Calculated properties

Q: What does RPBE give for the (101) face of cooperite (PtS) (thickness t = 18.3 Å) (remark: doubtful: it includes the strain energy of another functional's geometry)?
A: The specific surface energy is 0.6 J m-2.